Computed values

Task: estimate the r2SCAN meta-GGA result for Zr2CN in C2/m, no. 12.
Answer: average of the 6 shortest interatomic distances from the Zr site 2.326 angstrom